Simulation summary

When acid hydrolysis of the Al–N bond in the AlN cluster model AlF2(H2O)-NHAl(OH)2(H2O) by aqueous H3O⁺ (hydrolysis reaction, 3 additional explicit waters, etchant concentration 1 mol/L) is calculated with PBE0-D3(BJ)/SMD//B3LYP-D4 (remark: this method missed its lab check; the change with temperature is unreliable; the metal has fewer neighbors than in many solids, so may react far more easily than its film; the metal may hold too few waters; ωB97M-V's barriers on metals are below measured ones; forms with a further bridge, which can be much lower, were left out), the common logarithm of the transition-state theory (TST) rate per bond per second in 1 molar etchant at 80 °C is 4.0 and the common logarithm of the transition-state theory (TST) rate per bond per second in 1 molar etchant at 160 °C is 4.6.
When an O atom (bonded to 3 Ga; 3.18 Å from the defect) at interstitial H (charge -1; as a hydroxyl; nearest metals Ga at 2.5 Å, Ga at 2.6 Å, In at 2.8 Å, Ga at 2.8 Å and Ga at 3.6 Å) in a-In–Ga–Zn–O with cation ratio In:Ga:Zn = 1:4:1 is calculated with r2SCAN meta-GGA (remark: such values missed their lab check; a learned potential made the glass; metals trap two of the electrons, and in HSE06 such forms are almost never as stable as charge +1), the ¹⁷O C_Q is 4.71 MHz and the EFG tensor asymmetry is 0.76.
When an O atom (neighbours Zn at 1.91 Å (which has 4 O), Zn at 1.93 Å (4 O), In at 2.11 Å (4 O); 2.7 Å from the defect) at interstitial H (charge -1; as H on metal; nearest metals Zn at 1.7 Å, In at 1.9 Å, Zn at 2.2 Å, Zn at 3.3 Å and In at 3.5 Å) in a-In–Ga–Zn–O with cation ratio In:Ga:Zn = 5:1:6 is calculated with r2SCAN ΔSCF (remark: not checked against measurements; a learned potential made the glass; usually not the lowest form at this charge; without the cell's charged background, about 0.2 eV higher per unit of positive charge), the O 1s XPS binding energy shift vs. the mean over O atoms in the defect-free film is -0.36 eV.
We ran CCSD(T) with measured sublimation enthalpies on the net deposition reaction MoCl5 (g) + 5⁄2 CH3OH (g) -> Mo (s) + 5⁄2 HCHO (g) + 5 HCl (g) and found that its heat of reaction at 298 K (ΔH) is 1.39 eV.
When the transition state for the gas-phase protolysis reaction MoO2(OH)Cl + H2O → MoO2(OH)2 + HCl (on the singlet potential energy surface) is calculated with ωB97X-D3(BJ), the magnitude of the imaginary wavenumber is 726 cm-1 and the Σq_Hirshfeld (atoms of reactant 1) is -0.05 e.
We ran DFT (PBEsol) on the band of the symmetric Hf-O stretch of OH bonded to two Hf (mixed with the Hf-O stretch of OH bonded to Hf; one mode per cell) on a-HfO2 with 6.7 surface OH sites per nm² (A_cell = 1.2 nm²) (remark: not checked against measurements; one small patch, and a learned potential made the glass; less sure, as it couples to atoms that were held) and found that its surface-normal component of the infrared intensity per cell is 26 km/mol.
When the Ti_Hf–F_O complex in ordered Hf0.5Zr0.5O2 [Pc, No. 7] (polar orthorhombic phase, Hf and Zr in alternate (001) planes, charge -1, spin 1, on the O site with 2 Hf and 1 Zr at a mean 2.11 Å, about C1 symmetry, nucleus: Hf with 7 O at 2.06 to 2.22 Å, 3.38 Å from the atom with the most spin) is calculated with r2SCAN on HSE06 geometries, the site spin magnetisation (Voronoi-cell integration) is 0.012 electrons.
When an In atom (bonded to 5 O; 3.88 Å from the defect) at an O vacancy (charge +2; the missing O was bonded to 2 In and 1 Ga; nearest metals Ga at 2.0 Å, In at 2.0 Å, In at 2.5 Å, In at 3.4 Å and In at 3.4 Å) in amorphous In-Ga-O with In:Ga = 2:1 is calculated with r2SCAN meta-GGA (remark: not checked against measurements; a learned potential made the glass; without the cell's charged background, about 0.2 eV higher per unit of positive charge; with the core hole its sign may differ), the initial-state contribution to the In 1s binding energy shift from the average over In atoms in the defect-free film is 0.39 eV and the initial-state chemical shift of the In 1s XPS binding energy from the same atom's defect-free value is 0.06 eV.
When antisite mixing between the sublattices of Si2 V1 [P6222, No. 180] (long-range order 0.50, with 1 for full order and 0 for random, initialized ferromagnetically, frozen ions, averaged over directions, 1/ρ = 1/ρ↑ + 1/ρ↓) is calculated with r2SCAN + Kubo-Greenwood on PBEsol geometries (remark: not checked against measurements; spin mixing could raise it; the host has few or slow carriers, so it may be off severalfold; the lattice partly rebuilt itself on relaxing; a cell changed shape, which a film might not allow; this functional tends to overestimate metals' moments), the residual resistivity ρ_0 is 208 uOhm cm.
When the reaction In-O + H2 → In-H + H-O of one molecule with one In-O bond in glassy InGaZnO4 (typical In–O bond of 2.26 Å, with 6 O around the attacked In and 2 Zn plus 2 In on the leaving O, at angles of 90°, 99° and 132° to the bond, after reaction) is calculated with r2SCAN+rVV10 (remark: a learned potential made the glass; other bonds change too; reducing the cations instead may be far more favourable), the net Bader charge of the indium atom under attack is 1.79 e, the atoms-in-molecules (AIM) net charge of the leaving oxygen is -1.30 e, the net Bader charge on the reacting molecule's attacking H is -0.39 e and the Bader charge of the transferred hydrogen is 0.62 e.
We ran r2SCAN on HSE06 geometries on the v_O–Si_Zr complex in m-ZrO2 (charge +1, spin 1/2, on the O site with 3 Zr at a mean 2.09 Å, about C1 symmetry, nucleus: O with 4 Zr at 2.16 to 2.35 Å, 5.96 Å from the atom with the most spin) (remark: this charge is never the stable one) and found that its C_Q(¹⁷O) is -1.17 MHz and its site spin magnetisation (Voronoi-cell integration) is 0.013 electrons.
When hafnium-doped c-SrTiO3 (Pm-3m) (Hf on 6.25% of Ti sites, 1.0×10²¹ Hf atoms per cm³) (neutral dopants arranged periodically, fixed undoped r2SCAN cell, without spin-orbit interaction) is calculated with TASK on r2SCAN geometries (remark: not checked against measurements; forms that distort the whole host were lower), the dopant-induced VB edge shift (host-core reference) is -0.021 eV, the Bloch character retained by the valence band edge is 100 %, the hafnium character of the valence band edge is 0.0 %, the ΔE_C on doping (host-core aligned) is 0.044 eV, the Bloch character retained by the conduction band edge is 83 % and the fraction of the conduction band edge state on hafnium is 0.4 %.